First-principles data

* ordered In0.5Ga0.5Se0.5Te0.5 in P-6m2, neutral Ga on the In site (Ga_In), periodic cell with 32 atoms: PBE+D3(BJ) mean radial displacement of the defect's first coordination shell (positive outward) -0.133 angstrom, largest atomic shift in the host crystal 0.215 angstrom
* ordered Zn0.5Cd0.5TiO3 in R3, neutral O-site vacancy (V_O) (3-fold site), periodic cell with 40 atoms: r²SCAN mean radial displacement of the defect's first coordination shell (positive outward) -0.092 angstrom, largest atomic shift in the host crystal 0.635 angstrom
* rock-salt NbC in Fm-3m, neutral C-site vacancy (V_C), periodic cell with 32 atoms: GGA-PBE mean radial displacement of the defect's first coordination shell (positive outward) 0.116 angstrom, largest atomic shift in the host crystal 0.116 angstrom
* La2O3 (lanthanum oxide) in P6/mmm, neutral La-site vacancy (V_La), periodic cell with 30 atoms: GGA-PBE mean radial displacement of the defect's first coordination shell (positive outward) 0.196 angstrom, largest atomic shift in the host crystal 0.352 angstrom
* InGaCuO4 (indium gallium copper oxide) in R3m, neutral Ga-site vacancy (V_Ga), periodic cell with 28 atoms: GGA-PBE mean radial displacement of the defect's first coordination shell (positive outward) 0.190 angstrom, largest atomic shift in the host crystal 0.302 angstrom
* double perovskite Sr2AlTaO6, neutral Sr-site vacancy (V_Sr), periodic cell with 40 atoms: GGA-PBEsol mean radial displacement of the defect's first coordination shell (positive outward) 0.069 angstrom, largest atomic shift in the host crystal 0.072 angstrom
* NaMnAs (sodium manganese arsenide) in P4/nmm, neutral Na on the As site (Na_As), periodic cell with 24 atoms: GGA-PBEsol mean radial displacement of the defect's first coordination shell (positive outward) -0.069 angstrom, largest atomic shift in the host crystal 0.346 angstrom
* ordered Sn0.25Ge0.75S in Pm, neutral S-site vacancy (V_S) (site 1 of 4), periodic cell with 32 atoms: rev-vdW-DF2 mean radial displacement of the defect's first coordination shell (positive outward) -0.310 angstrom, largest atomic shift in the host crystal 0.340 angstrom
* HfZr2CN2 in P-3m1, neutral N on the C site (N_C), periodic cell with 24 atoms: GGA-PBEsol mean radial displacement of the defect's first coordination shell (positive outward) 0.006 angstrom, largest atomic shift in the host crystal 0.019 angstrom
* TiSiGe in P2/c, neutral Si-site vacancy (V_Si), periodic cell with 24 atoms: GGA-PBEsol mean radial displacement of the defect's first coordination shell (positive outward) -0.035 angstrom, largest atomic shift in the host crystal 0.191 angstrom
* Mg3Cd in P63/mmc, neutral Cd vacancy, 24-atom cell: GGA-PBE mean radial displacement of the defect's first coordination shell (positive outward) -0.016 angstrom, largest atomic shift in the host crystal 0.023 angstrom
* ZrTaSe2Te2 in P2/m, neutral Te-on-Ta antisite, 24-atom cell: GGA-PBEsol mean radial displacement of the defect's first coordination shell (positive outward) 0.145 angstrom, largest atomic shift in the host crystal 0.193 angstrom
* ZrSiO in P4/nmm, neutral Zr-site vacancy (V_Zr), periodic cell with 24 atoms: r²SCAN mean radial displacement of the defect's first coordination shell (positive outward) 0.186 angstrom, largest atomic shift in the host crystal 0.210 angstrom
* TaWN2 (tantalum tungsten nitride) in P3m1, neutral W-site vacancy (V_W), 36-atom simulation cell, -1.2% equibiaxial strain parallel to (0001): GGA-PBEsol mean radial displacement of the defect's first coordination shell (positive outward) 0.048 angstrom, largest atomic shift in the host crystal 0.115 angstrom
* InGa3O6 in Cm, neutral O vacancy (site 1 of 6), 30-atom cell: r²SCAN mean radial displacement of the defect's first coordination shell (positive outward) -0.065 angstrom, largest atomic shift in the host crystal 0.234 angstrom
* ordered Sc0.25In0.25Al0.5N in R3m, neutral N-site vacancy (V_N) (next to 3 Al and 3 Sc), periodic cell with 32 atoms: GGA-PBE mean radial displacement of the defect's first coordination shell (positive outward) 0.052 angstrom, largest atomic shift in the host crystal 0.074 angstrom